{"compound": "NTa", "space_group": "No. 225", "system": "unsupported (110) film with a thickness of 1.87 nm, made, 12 atomic layers, 300 K, current along [1-10], by projection on atomic spheres", "method": "r2SCAN meta-GGA", "remark": "magnetic here, unlike the bulk, perhaps spuriously", "relative contribution of atomic layer 7 from the top (tantalum and nitrogen) to the ballistic conductance [%]": 8.0, "relative contribution of atomic layer 8 from the top (tantalum and nitrogen) to the ballistic conductance [%]": 8.0, "relative contribution of atomic layer 9 from the top (tantalum and nitrogen) to the ballistic conductance [%]": 8.4, "relative contribution of atomic layer 10 from the top (tantalum and nitrogen) to the ballistic conductance [%]": 7.1, "relative contribution of atomic layer 11 from the top (tantalum and nitrogen) to the ballistic conductance [%]": 7.0, "relative contribution of atomic layer 12 from the top (tantalum and nitrogen) to the ballistic conductance [%]": 11.4}
{"compound": "SiTa2", "space_group": "No. 140", "system": "unsupported (110) film with a thickness of 0.29 nm, made, 3 atomic layers, both faces Ta-terminated and cut 0.75 Å above the next Si layer, 300 K, current along [1-1-1], by projection on atomic spheres", "method": "r2SCAN meta-GGA", "remark": "the relaxation wasn't fully converged; magnetic here, unlike the bulk, perhaps spuriously; functionals differ widely on its moments", "G_layer/G_total (ballistic, layer 1 from the top, Ta) [%]": 43.8, "G_layer/G_total (ballistic, layer 2 from the top, Si) [%]": 11.5, "G_layer/G_total (ballistic, layer 3 from the top, Ta) [%]": 44.7}